Simulation summary

In experiments on MoO3 (MoO3 type, Pnma), the formation enthalpy is -745.6 kJ/mol (298 K).
Q: What does r²SCAN+U give for MoO3 (space group P4bm) (no spin)?
A: The heat of formation is -1.86 eV per atom.

Q: What does r²SCAN give for HgAuSBr (space group #11)?
A: The heat of formation is -0.28 eV per atom.

Q: What does r²SCAN give for NaPt6Zn5 (space group #139)?
A: The heat of formation is -0.53 eV per atom.

Task: estimate the r²SCAN result for sulvanite Cu3NbSe4.
Answer: heat of formation -0.61 eV per atom

Task: estimate the r²SCAN result for L21 Au2HfIn.
Answer: heat of formation -0.44 eV per atom

As measured, P2Te2O9 (Cc) has a formation enthalpy of -2264.4 kJ/mol (298 K).
Task: estimate the r²SCAN result for P2Te2O9 (space group Cc).
Answer: heat of formation -1.76 eV per atom

Task: estimate the GGA-PBE result for Sc5Re2O12 (space group #12).
Answer: heat of formation -2.81 eV per atom

Q: What does r²SCAN give for RuTeSe (space group P2/m)?
A: The heat of formation is -0.38 eV per atom.

Task: estimate the r²SCAN result for Cs3Mo2F9 (space group #160).
Answer: heat of formation -2.86 eV per atom

Task: estimate the r²SCAN+rVV10 result for LuOF (space group #166).
Answer: heat of formation -4.08 eV per atom

Q: What does HSE06+D3 give for KCuF4 (space group #36)?
A: The heat of formation is -2.02 eV per atom.

Q: What does r²SCAN give for Ca4MnTe5 (space group #166)?
A: The heat of formation is -1.62 eV per atom.

Q: What does GGA-PBE give for La2Cd3Pb3 (space group #47)?
A: The heat of formation is -0.41 eV per atom.

Task: estimate the r²SCAN result for Mn3Ge2Sb (space group Cmcm).
Answer: heat of formation -0.14 eV per atom

Task: estimate the r²SCAN result for Li4GeS4 (space group #2).
Answer: heat of formation -1.16 eV per atom

Task: estimate the GGA-PBE result for Ta4Cu3Al3Si2 (space group #6).
Answer: heat of formation -0.37 eV per atom

Task: estimate the r²SCAN result for K2ZnSiTe4 (space group #5).
Answer: heat of formation -0.73 eV per atom

Q: What does r²SCAN+U give for SrCrO3 (space group #123)?
A: The heat of formation is -2.63 eV per atom.

Q: What does r²SCANh give for Ca2LaH7 (space group #156)?
A: The heat of formation is -0.67 eV per atom.

Q: What does GGA-PBE give for CeRh2Si2 (space group I4/mmm)?
A: The heat of formation is -1.06 eV per atom.

Q: What does r²SCAN+U give for LiCuNiF6 (space group #102)?
A: The heat of formation is -2.26 eV per atom.

Q: What does r²SCAN give for low-temperature monoclinic BaBiO3 (space group #14)?
A: The heat of formation is -2.00 eV per atom.

Q: What does r²SCAN+rVV10 give for Zr3O5(SeO4) (space group #147)?
A: The heat of formation is -2.78 eV per atom.

Task: estimate the r²SCAN+U+rVV10 result for Ba2Cr(BO3)2 (space group #12).
Answer: heat of formation -2.86 eV per atom

In experiments on Hg2Cl2 (calomel, I4/mmm), the formation enthalpy is -264.9 kJ/mol, or -0.6864 eV/atom (298.15 K).
Task: estimate the r²SCAN+rVV10 result for HgCl (space group #14).
Answer: heat of formation -0.72 eV per atom

Q: What does r²SCAN+U give for CrVCl2F4 (space group #15)?
A: The heat of formation is -2.55 eV per atom.

Task: estimate the r²SCAN+rVV10 result for Na2Ir(OH)6 (space group #2).
Answer: heat of formation -1.23 eV per atom

Task: estimate the r²SCAN+U result for Ni9O8(O2) (space group P-3m1).
Answer: heat of formation -1.15 eV per atom

Q: What does r²SCAN give for CePt4Be4 (space group P42/nmc)?
A: The heat of formation is -0.82 eV per atom.

Task: estimate the r²SCAN result for Y4MnFe3O12 (space group #2).
Answer: heat of formation -2.86 eV per atom

When SnO (P4/nmm) is measured, the formation enthalpy is -286 kJ/mol (tetragonal).
Q: What does optB86b-vdW give for α-SnO (space group #129)?
A: The heat of formation is -1.41 eV per atom.

Q: What does r²SCAN+U give for MoClF2 (space group #136)?
A: The heat of formation is -2.26 eV per atom.